Simulation summary

formula  space group  system  theory  remark  result
MgHgO2  R-3m  -  SCAN+rVV10  -  volume 13.1 Å³ per atom
Pd4AgAl5  P4/mmm  -  DFT-PBEsol  without LO-TO splitting  top optical phonon 328 cm⁻¹
Cd4 Hg1 Se5  #160  -  PBEsol0+SOC  -  volume 27.9 Å³ per atom
CrCu2Pd  P4/mmm  -  DFT-PBEsol  -  energy of formation 0.12 eV per atom
cubic manganese hexafluorozirconate  #225  -  hybrid DFT (HSE06)  -  net moment 0.62 μB per atom
Al6 Nb2 Pt3 Ta1  #65  -  PET-OMat-S (machine-learned potential)  -  energy of formation -0.62 eV per atom
Mg3 S4 Zn1  #123  -  DFT-PBEsol  -  energy of formation -1.25 eV per atom
Pt2 S3 Se3 Ti1  #156  ε<sub>biax</sub> = -1.5% in the (0001) plane  r2SCAN+D3(BJ)  -  strain normal to the (0001) plane 2.043 %
Co2 Sc1 Ti1  #65  -  DFT-PBEsol  doubtful: two programs disagree under PBEsol  net moment 0.22 μB per atom
N3 Sc2 Ti1  #71  -  PET-OMAD-S (machine-learned potential)  -  lowest optical phonon at the zone centre (negative if imaginary) 239.8 cm⁻¹
Cd3 Hg3 Se5 Te1  #156  ε<sub>biax</sub> = -1.5% in the (10-10) plane  DFT (r2SCAN)  -  volume 29.8 Å³ per atom
Ba1 Bi2 In1 Li1  #119  -  PET-OMat-S (machine-learned potential)  -  volume 33.2 Å³ per atom